Simulation summary

1. cubic zirconium carbide (100)/mullite-type Bi2Al4O9(010) interface: r2SCAN+rVV10 shortest distance across 2.28 Å, interface dipole 0.332 eV
2. tetragonal copper dialuminide (110)/cubic zinc selenide (100) interface: r2SCAN+rVV10 shortest distance across 2.40 Å, interface dipole -0.120 eV
3. R-3m Bi(0001) on P-3m1 SrMg2As2(0001): r2SCAN+rVV10 shortest distance across 3.04 Å, interface dipole 0.0444 eV
4. Pm-3n Nb3Pt(100) on Pnma TlF3(101): r2SCAN+rVV10 shortest distance across 1.92 Å, interface dipole -2.92 eV